DFT results

HSE06 hybrid DFT predicts that the (110) facet of Sc2RuSn (P4/mmm) (slab thickness = 6.8 Å) (remark: doubtful: it includes the strain energy of another functional's geometry) has a surface energy of 1.48 J m-2.